Computed values

Compound & Space group & Theory & Effective mass of electrons [m0] \\
\hline
RbBa2PaS5 & Immm & r2SCAN+rVV10 & 4.50 \\
Li$_{2}$HfBr$_{6}$ & P-31m, trigonal & r2SCAN+rVV10 & 3.10 \\